Task: estimate the ωB97M-V//ωB97X-D3(BJ) result for gaseous NiO(OH) (name: hydroxooxonickel) (remark: not checked against measurements; spin-contaminated).
Answer: VIE 10.76 eV